Simulation summary

compound  symmetry  method  E_mix (ref. GaSb and InSb, both F-43m) [meV/atom]
CuAu-ordered InGaSb2  P-4m2  r²SCAN  18.51